First-principles data

With DFT (r2SCAN), we obtain for gadolinium-doped wurtzite Al0.75Sc0.25N (2.08% of cation sites) (cell and ions relaxed to zero stress, one Al35Sc12GdN48 SQS cell, single ferroelectric domain) (remark: the same calculation in r2SCAN+rVV10 missed its lab check) a d33 of 13.9 pm/V, a d31 of -5.2 pm/V, a d15 of -2.8 pm/V and an effective piezoelectric coefficient d33,f of a clamped film along c of 8.58 pm/V.
With DFT (r2SCAN), we obtain for Cu hopping between interstitial positions in hexagonal Ta2AlC (space group P63/mmc, #194) a μ(Cu) in the lowest-energy state of 0.0 μ_B, a defect-induced volume change upon relaxation, lowest-energy state of 7.9 Å³, a minimum Cu-Al distance in the ground state of 2.21 Å and a minimum Cu-Ta distance in the ground state of 2.80 Å.
Calculations on a Zn atom (bonded to 5 O; 3.84 Å from the defect) at an O vacancy (charge 0; the missing O was bonded to 3 In; nearest metals In at 2.0 Å, Zn at 2.2 Å, In at 2.4 Å, In at 2.5 Å and In at 2.9 Å) in amorphous In-Ga-Zn oxide (In:Ga:Zn = 5:1:3) with DFT (r2SCAN) (remark: such values missed their lab check; a learned potential made the glass; the structure isn't a minimum in HSE06; it may ionize in a larger cell) yield a C_Q(⁶⁷Zn) of 14.1 MHz and a quadrupole asymmetry parameter η of 0.46.
Calculations on the reaction cyclo[CCCHCHCH]* → CHCHCHCC* on Si-terminated NbSi2(10-12) with RPBE//rev-vdW-DF2 (remark: not checked against measurements; the surface itself rearranges) yield a ΔE of reaction with adsorbates at infinite separation of 0.18 eV.
With r2SCAN+rVV10, we obtain for a HfSe2/CuInP2Se6 heterostructure (monolayer on polar monolayer) (√3×√3-on-1×1 heterostructure, rotation angle θ = 30°, misfit strain in the polar layer, which is polarized toward the HfSe2 on its Cu-containing side) (remark: not checked against measurements) an interlayer E_bind of 17.48 meV/Å², a perpendicular distance between facing atomic planes of neighbouring layers of 3.210 Å, an out-of-plane electrostatic potential difference Δφ, vacuum above minus below of 0.301 V and a number of electrons transferred per unit area from the polar layer to HfSe2 of 1.81 ×10¹² cm⁻².
With PBEsol (partly with r2SCAN force constants) + T-matrix and Boltzmann transport, we obtain for the As interstitial (As_{i}) in β-silicon nitride (defect charge +2, spin moment 1 μ_B, 1×10²⁰ defects per cm³, 300 K, BTE-RTA, phonon-electron scattering not included) (remark: the same calculation in r2SCAN missed its lab check on dopants that give free carriers; the defect's scattering is probably a little low; leaves out scattering by the defect's spin or reorientation; this method makes the pure crystal's conductivity far too high; rough, as an atom is too loosely held to be harmonic) a frequency at which the cumulative κ_L reaches 50% of its total of 4.7 THz and a phonon mean free path at 50% cumulative thermal conductivity of 150 nm.
With r2SCAN ΔSCF on r2SCAN+rVV10 geometries, we obtain for an N atom (bonded to 2 C and Hf) of intact adsorbed Hf(NMe2)4 on clean CoSi2(111) surface with Si–Co–Si trilayer termination (at a coverage of 0.91/nm²) (remark: not checked against measurements; the hole is probably overscreened in this small cell) a BE(N 1s) + Φ(adsorbate-free surface) − BE(N 1s, N bonded to 2 C and Hf in Hf(NMe2)4 gas) of 0.49 eV and a final-state (screening) part of the N 1s shift (relative to N bonded to 2 C and Hf in gaseous Hf(NMe2)4, after adding the adsorbate-free surface's work function) of -1.64 eV.
With scalar-relativistic r2SCAN, we obtain for an isolated neutral Cr–I atom pair (lowest-energy electronic solution found, vs. two non-interacting atoms) (remark: not checked against measurements) an interaction potential at an internuclear distance of 1.3 Å of 49.87 eV, an interaction potential at an internuclear distance of 1.4 Å of 33.11 eV, an interaction potential at an internuclear distance of 1.5 Å of 21.56 eV, an interaction potential at an internuclear distance of 1.6 Å of 13.56 eV, an interaction potential at an internuclear distance of 1.8 Å of 4.207 eV and an interaction potential at an internuclear distance of 2 Å of -0.186 eV.
Calculations on the gas-phase ion-pair formation e⁻ + MoO2Cl2(NHMe2) → MoO2Cl(NHMe2)⁺ + Cl⁻ + e⁻ with r2SCAN-D4//ωB97X-D3(BJ) (remark: not checked against measurements) yield a thermodynamic threshold (T = 0 K) of 7.00 eV.
Calculations on O2 at the OH-terminated 4H-SiC(0001) surface, one OH per topmost Si (not dissociated, surface concentration 1.02E14 cm-2) with HSE06-D3//r2SCAN+rVV10 (remark: not checked against measurements; an idealized termination) yield an E_ads (negative for stable adsorption) of -0.09 eV.
Calculations on a C atom (in C6H14NSi; bonded to 2 H and 2 C; one of 2 alike) of the adsorbed product of the step O-H* + SiMe3(NC4H8) → O-SiMe2(NC4H8)* + CH4 on α-cristobalite SiO2(101) with 4.9 Q³ silanols/nm² (at a coverage of 0.61/nm²) with PBEsol ΔSCF on r2SCAN+rVV10 geometries (remark: not checked against measurements; the product may have lower forms) yield a core-level C 1s binding-energy shift (relative to C bonded to 2 H and 2 C in gaseous SiMe3(NC4H8)) of -0.04 eV.
Calculations on F_O in amorphous In-Ga-Zn-O (In:Ga:Zn = 3:2:1) (on the oxygen site formerly bound to gallium at 1.88 Å, zinc at 1.98 Å and indium at 2.36 and 2.58 Å, Fermi energy at the conduction band edge, with respect to ½F2 and ½O2) with DD-PBE0 (remark: a learned potential made the glass; not checked against measurements; one site in one model) yield an energy required to form the defect in charge state +1 of -0.47 eV.
With r2SCAN+rVV10, we obtain for vacancy-compensated Dy-doped HfO2 (monoclinic, P21/c) with 18.8% Dy on cation sites and 4.69% vacancies on O sites (zero stress, one Hf26Dy6O61 special quasirandom structure (SQS)) a tr(ε^S)/3 (static, relative) of 16.7, a minimum principal static dielectric constant (clamped, constant strain) of 14.9, an intermediate principal static dielectric constant (strain-clamped) of 17.2 and a largest principal static relative permittivity ε^S of 18.1.
Calculations on Cl atom loss from gaseous CHCl to form CH with r2SCAN-D4//ωB97X-D3(BJ) (remark: not checked against measurements; a ground state's spin is unsure) yield an energy required to break the bond at T = 0 K of 4.32 eV.
Calculations on a single Ga dopant replacing a host atom 3.0 Å under the Mo(100) surface with r2SCAN+rVV10 on rescaled rev-vdW-DF2 geometries (remark: the same calculation in rev-vdW-DF2 missed its lab check on pure metals; reference state: run without spin, though it may be magnetic) yield an energy of the impurity at this site relative to the same kind of site 4.6 Å deep (negative means more stable here) of -0.47 eV.
With hybrid DFT (HSE06), we obtain for wurtzite AlN with 18.8% Mg on the cation sublattice compensated by V_N on 6.25% of N sites (zero stress, one Al39Mg9N45 special quasirandom structure (SQS)) (remark: this method missed its lab check) a calculated bandgap (counting any defect levels) of 2.15 eV.
Calculations on an O dangling bond (backed by one Hf) with F in place of the O near the interface of amorphous HfO2 on monolayer WSe2 (1.3 Å into the amorphous HfO2 from interface 1) with HISS (remark: one site in one model; not checked against measurements) yield a passivation reaction energy (negative if exothermic) exchanging atoms with F2 molecules and O2 molecules (Fermi level at mid-gap of monolayer WSe2) of -3.18 eV.
With HISS, we obtain for a Ge_2Si≡Ge• centre near the interface of SiO2 on relaxed Si0.25Ge0.75(001) (0.5 Å into the Si0.25Ge0.75 from interface 2, total charge +1, reaction: Ge-H + H in a bond of the channel → bare Ge + H2) (remark: one path at one site in one model; the same calculation in HSE06 missed its lab check) an E_IS relative to isolated DB⁰ + H2(g) + h⁺ at the Si0.25Ge0.75 VBM of -0.46 eV, a relative TS energy (reference: neutral dangling bond alone + H2 gas + hole at E_v of Si0.25Ge0.75) of 1.21 eV and a product-state energy referenced to the neutral dangling bond alone, gaseous H2 and a hole at the valence band edge of Si0.25Ge0.75 of 0.34 eV.
Calculations on the gas-phase reaction NHF2 → NF2 + H with CCSD(T)//PBE0-D3(BJ) (remark: not checked against measurements) yield a bond dissociation enthalpy (BDE) at 298 K of 309.5 kJ/mol.
Calculations on Sr-doped tetragonal ZrO2 (P42/nmc, 6.25% cation substitution, 3.12% of O sites vacant for charge compensation) with dopants sequentially filling adjacent cation planes perpendicular to the b axis of the polar phase (no external stress, supercell composition Zr30Sr2O62) with DFT-PBEsol (remark: the same calculation in r2SCAN+rVV10 missed its lab check) yield a tr(ε^S)/3 (static, relative) of 36.9, a minimum principal static dielectric constant (clamped, constant strain) of 32.4, an intermediate principal static dielectric constant (strain-clamped) of 37.5 and a largest principal static relative permittivity ε^S of 41.0.
With HSE06+rVV10 on r2SCAN+rVV10 geometries, we obtain for single Li atom on suspended 1H-MoS2 monolayer with three S-column vacancies surrounding a single ring (remark: the same calculation in r2SCAN+rVV10 missed its lab check) a binding strength at the deepest site, measured from the isolated atom (positive if bound) of 3.14 eV, an E_TS (through-sheet penetration, free atom = 0) of -0.65 eV, a lowest-energy-site energy with respect to an adatom on the pristine monolayer of -1.21 eV and a transition-state energy for passing through the sheet, relative to an adatom on the pristine sheet of 1.28 eV.
With B2GP-PLYP-D3(BJ)//ωB97X-D3(BJ), we obtain for the gas-phase dissociative ionization e⁻ + AuMe(CNMe) → AuMe + CNMe⁺ + 2 e⁻ (CNMe: methyl isocyanide) (remark: not checked against measurements) a thermodynamic threshold (T = 0 K) of 13.15 eV.
With PBEsol ΔSCF on r2SCAN geometries, we obtain for an In-site vacancy (V_{In}) in c-indium oxide (charge -3, on the In site with 6 O at 2.18 Å, atom: In with 6 O at 2.08 to 2.31 Å, 3.3 Å from the defect) (remark: such values missed their lab check, which had only other elements) an indium 3d core-electron binding energy minus its value at the same site in the defect-free lattice of -1.20 eV and an In 3d binding energy minus its site-averaged value in the defect-free lattice of -1.19 eV.
With PBE0-D3(BJ), we obtain for gaseous TeEt2 a dipole moment of 1.59 D, an orbital energy of the HOMO of -5.64 eV, a calculated HOMO-LUMO energy gap of 5.20 eV, a zero-point vibrational energy of 343.7 kJ/mol, a standard-state entropy at 298 K of 370 J/(mol K) and an ω of the strongest IR band (harmonic) of 3038 1/cm.
With DFT (r2SCAN), we obtain for an interstitial O2 molecule in a-InGaZnO of composition In:Ga:Zn = 5:1:6 (remark: a learned potential made the glass; not checked against measurements, and a related check on crystals missed) a standard deviation of the (0/-2) charge transition level across sites adjacent to voids of 0.14 eV, a standard deviation of the (0/-1) charge transition level across sites adjacent to voids of 0.05 eV and a standard deviation of the (-1/-2) charge transition level across sites adjacent to voids of 0.27 eV.
With DD-RSH-CAM, we obtain for a Ti-on-Y substitution (Ti_{Y}) in rhombohedral yttrium oxyfluoride (remark: this method missed its lab check on levels) a FWHM at 300 K of the luminescence from hole capture by a centre of charge 0 of 0.91 eV.
Calculations on YNi4Si (space group Cmmm) (averaged over orientations, single crystal with fully diffuse surfaces, with the a axis shorter than b) with RPBE + a Boltzmann size-effect model (remark: not checked against measurements; its bulk resistivity comes from a calculation that missed its lab check) yield a resistivity at 295 K for a film thickness of 5 nm of 29.0 μΩ-cm, a resistivity at 295 K for a film thickness of 10 nm of 23.0 μΩ-cm, a resistivity at 295 K for a film thickness of 20 nm of 19.8 μΩ-cm and a resistivity at 295 K for a film thickness of 50 nm of 18.0 μΩ-cm.
Calculations on CHF3 adsorbed on Si0.5Ge0.5(100)-(2×1), with one H on each dimer atom (coverage 0.82 per nm², intact) with r2SCAN+rVV10 (remark: one random arrangement of the alloy) yield a total Bader charge summed over the adsorbate atoms, net of nuclear charge of -0.04 e and a shift in the local vacuum level above the surface upon adsorption of 0.00 eV.
Calculations on CH3CH2CHC adsorbed on Sc/Si-terminated ScSi(010) (axes c < a < b) with rev-vdW-DF2 (remark: the program warned about an electronic state) yield a minimum adsorbate–surface C–Si distance of 1.88 Å, a minimum adsorbate–surface C–Sc distance of 2.36 Å, a minimum adsorbate–surface H–Sc distance of 2.23 Å and a longest C–C bond in the adsorbed species of 1.53 Å.
Calculations on an anatase cell of 8 TiO2 units in which indium replaces 2 of the titanium atoms and chlorine replaces 2 of the oxygen atoms (energetically most favorable arrangement found, stress-free monoclinic cell (Cm)) with r2SCAN+rVV10 (remark: not checked against measurements; the anatase cell is probably only metastable) yield an average length of the bonds to titanium of 1.892 Å, an effective number of neighbours coordinating titanium of 4.7, an average length of the bonds to indium of 2.147 Å and an effective number of neighbours coordinating indium of 4.7.
With ωB97M-V/SMD//B3LYP-D4, we obtain for the transition state in the aqueous cleavage of the Ti-O bond of Ti(OH)3-OTi(OH)3 (a cluster model of TiO2) by water (3 further explicit waters, in pure water, hydrolysis; at this point: Ti-O breaks) a Wiberg bond index (WBI) for the Ti-O bond to the departing group of 0.06, an IAO charge on the central Ti atom of 1.50 e and a partial charge on the leaving oxygen from intrinsic atomic orbital analysis of -0.76 e.
With optB88-vdW//rev-vdW-DF2, we obtain for the reaction SiI2OH* → SiIOH* + I* on Si-terminated tetragonal MoSi2(112) (remark: the same calculation in rev-vdW-DF2 missed its lab check) a barrier height from the adsorbed reactant to the transition state of 0.10 eV.